{"formula": "La6AsP2Se3", "sg": "C2/m", "case": "neutral As self-interstitial (As(i)), 36-atom supercell, elemental reference states", "xc": "BEEF-vdW", "remark": "doubtful: it includes the strain energy of another functional's geometry", "formation energy [eV]": 1.99}
{"formula": "Ta2MoSi2C5", "sg": "P3m1", "case": "neutral antisite Ta on the Mo sublattice (TaMo), 40-atom supercell, elemental reference states", "xc": "r2SCAN+SOC", "remark": "doubtful: it includes the strain energy of another functional's geometry", "formation energy [eV]": -1.08}
{"formula": "Sc2PbZrO6", "sg": "R3", "case": "neutral Pb self-interstitial (Pb(i)), 30-atom supercell, elemental reference states", "xc": "vdW-DF", "remark": "doubtful: it includes the strain energy of another functional's geometry", "formation energy [eV]": 7.78}
{"formula": "PtNi3Zn4", "sg": "Pmmm", "case": "neutral Ni vacancy (next to 2 Ni, 2 Pt and 8 Zn), 32-atom cell, from the pure elements", "xc": "r²SCAN", "formation energy [eV]": 0.93}
{"formula": "V2AuS4", "sg": "Imm2", "case": "neutral S vacancy defect (Va(S)) (4-fold site), 35-atom supercell, elemental reference states", "xc": "GGA-PBEsol", "formation energy [eV]": 2.52}
{"formula": "Cd2SnZn2Te5", "sg": "Cm", "case": "neutral Te vacancy defect (VTe) (next to 3 Cd and 1 Zn), 30-atom supercell, elemental reference states", "xc": "MACE-MPA-0+D3(BJ) (machine-learned potential)", "formation energy [eV]": 2.15}
{"formula": "La2YPt2", "sg": "P4/mbm", "case": "neutral antisite Y on the La sublattice (YLa), 30-atom supercell, elemental reference states", "xc": "MACE-MPA-0 (machine-learned potential)", "formation energy [eV]": -0.06}
{"formula": "ZrMoSeTe3", "sg": "P3m1", "case": "neutral Te vacancy defect (VTe) (site 3 of 3), 24-atom supercell, elemental reference states", "xc": "r²SCAN", "remark": "doubtful: it includes the strain energy of another functional's geometry", "formation energy [eV]": 1.33}
{"formula": "LuF3", "sg": "Pm-3m", "case": "neutral Lu vacancy defect (VLu), Lu-rich environment, 32 atoms per supercell", "xc": "N12", "remark": "doubtful: it includes the strain energy of another functional's geometry", "formation energy [eV]": 20.19}
{"formula": "ScAg2Sb", "sg": "P4/mmm", "case": "neutral Sb-on-Sc antisite, 32-atom cell, from the pure elements", "xc": "PET-MAD-S 1.6 (machine-learned potential)", "formation energy [eV]": 3.74}
{"formula": "Al8P6AsSb", "sg": "Amm2", "case": "neutral Al vacancy defect (VAl) (next to 1 As and 3 P), 32-atom supercell, elemental reference states", "xc": "PET-OMat-S (machine-learned potential)", "formation energy [eV]": 4.42}
{"formula": "Zr2Sn3Se10", "sg": "C2/m", "case": "neutral Zr self-interstitial (Zr(i)), 30-atom supercell, elemental reference states", "xc": "vdW-DF-C09", "remark": "doubtful: it includes the strain energy of another functional's geometry", "formation energy [eV]": -2.77}
{"formula": "WMoRh2", "sg": "Pmm2", "case": "neutral W vacancy defect (VW), 32-atom supercell, elemental reference states", "xc": "r2SCAN+rVV10+SOC", "formation energy [eV]": 2.93}
{"formula": "La5Ag2In", "sg": "I4/mcm", "case": "neutral In vacancy defect (VIn), 32-atom supercell, elemental reference states", "xc": "LDA", "remark": "doubtful: it includes the strain energy of another functional's geometry", "formation energy [eV]": 2.60}
{"formula": "TiWRh3Co3", "sg": "P-4m2", "case": "neutral antisite W on the Co sublattice (WCo) (next to 2 Co, 6 Rh, 2 Ti and 2 W), 32-atom supercell, elemental reference states", "xc": "GGA-PBEsol", "formation energy [eV]": 1.04}
{"formula": "Sr3Zn8Ga3", "sg": "P-1", "case": "neutral Ga vacancy defect (VGa) (5-fold site), 28-atom supercell, elemental reference states", "xc": "SevenNet-0 (machine-learned potential)", "formation energy [eV]": 0.96}